Computed values

Compound  Symmetry  Case  Method  Remark  Surface energy [J/m2]
monoclinic Ti₂Te₃(001) slab  No. 12  17.3-Å-thick slab  DFT-PBEsol  -  0.54
cubic Ca₆Mg₂O(111) slab  No. 225  11.7-Å-thick slab  DFT-PBEsol  -  0.64
monoclinic Y₃Cu₄Si₂(001) slab  No. 12  7.7-Å-thick slab  DFT-HSE06  doubtful: it includes the strain energy of another functional's geometry  1.19
tetragonal GaAl₄As₂Sb₃(100) slab  No. 119  4.2-Å-thick slab  DFT-HSE06  -  0.53
trigonal ScIn₂N₃(101̄0) slab  No. 164  5.6-Å-thick slab  DFT-r2SCAN  -  2.65
monoclinic Ca₂Fe₂Ge₂N(010) slab  No. 12  3.9-Å-thick slab  SevenNet-l3i5 (machine-learned potential)  -  0.97
2H-AgAlO₂(101̄0) slab  -  7.5-Å-thick slab  DFT-HSE06  -  0.83
tetragonal HfTiMoPd(110) slab  No. 99  4.6-Å-thick slab  PET-OMAD-S (machine-learned potential)  -  1.92
tetragonal LaIr₂GeSi(100) slab  No. 107  4.1-Å-thick slab  DFT-HSE06  doubtful: it includes the strain energy of another functional's geometry  1.79
trigonal AgZnGa(112̄0) slab  No. 156  8.8-Å-thick slab  DFT-HSE06  doubtful: it includes the strain energy of another functional's geometry  0.74
V3CrMn  Cmcm  (001) surface, 8.1 Å film  DFT-PBEsol  -  3.22
orthorhombic VCr₂Pt₈(001) slab  No. 71  5.8-Å-thick slab  PBEsol+SOC  doubtful: it includes the strain energy of another functional's geometry  2.28
Ag8As  I4/mmm  (100) surface, 4.3 Å film  MACE-MPA-0 (machine-learned potential)  -  0.83
orthorhombic Sc₆IrCo₅(010) slab  No. 65  6.6-Å-thick slab  DFT-r2SCAN  -  1.90
orthorhombic BeGeN₂(010) slab  No. 33  14.8-Å-thick slab  SevenNet-l3i5 (machine-learned potential)  -  1.95
orthorhombic Hf₃CuC(110) slab  No. 63  12.6-Å-thick slab  DFT-HSE06  doubtful: it includes the strain energy of another functional's geometry  2.41